Task: estimate the r²SCAN result for the Ti-Pt-Ga compound Ti6Pt7Ga16 (space group Fm-3m).
Answer: mass density 10 g/cm3

Task: estimate the r2SCAN+rVV10 result for As2Se3 (space group P-31c).
Answer: mass density 5.29 g/cm3
As measured, As2Se3 (amorphous, glass) has a density of 4.64 g/cm³.

Q: What does r2SCAN+U+rVV10 give for CrGe2F6 (space group C2/c) (remark: elastically unstable)?
A: The mass density is 3.50 g/cm3.

Q: What does r²SCAN give for Nd5Si3C (space group P6_3/mcm)?
A: The mass density is 5.98 g/cm3.

Task: estimate the r2SCAN+U result for LaNiIrO6 (lanthanum nickel iridium oxide) (space group P312) (remark: elastically unstable).
Answer: mass density 6.89 g/cm3

Q: What does r²SCAN give for the Ba-Ni-Ga compound Ba2NiGa7 (space group P-4m2)?
A: The mass density is 6.34 g/cm3.

Task: estimate the r2SCAN+U result for UPuO4 (uranium plutonium oxide) (space group R-3m).
Answer: mass density 11.3 g/cm3

Task: estimate the r²SCAN result for hexagonal Ni2In (space group P63/mmc).
Answer: mass density 9.45 g/cm3

Task: estimate the r²SCAN result for CsNbP2O8 (space group C2/m).
Answer: mass density 3.40 g/cm3

Q: What does r2SCAN+rVV10 give for AlGaP2S8 (space group P222)?
A: The mass density is 2.28 g/cm3.

Task: estimate the r²SCAN result for Sr2PdAu3Ge4 (strontium palladium gold germanide) (space group P-4m2).
Answer: mass density 9.15 g/cm3 and bulk modulus (K) 82.0 GPa

Task: estimate the r²SCAN result for Sr2Pt4Sn3Ge (strontium platinum tin germanide) (space group P-4m2).
Answer: mass density 10.2 g/cm3

Q: What does r²SCAN give for KTl2LuF6 (potassium thallium lutetium fluoride) (space group I4/m)?
A: The mass density is 6.45 g/cm3.

Task: estimate the r²SCAN result for the Nb-Pd compound Nb3Pd2 (space group I4/mmm) (remark: elastically unstable).
Answer: mass density 9.88 g/cm3
Experimentally, Nb0.6Pd0.4 (alloy, α-Mn type, I-43m) has a density of 10.2 g/cm³.

Task: estimate the r²SCAN result for vanadium (space group Pmma) (remark: elastically unstable).
Answer: mass density 6.32 g/cm3
As measured, V (cubic, Im-3m) has a density of 6110 kg/m³ (298 K).

Task: estimate the r2SCAN+rVV10 result for Ba2Pd3AuSb4 (barium palladium gold antimonide) (space group P-4m2).
Answer: mass density 8.63 g/cm3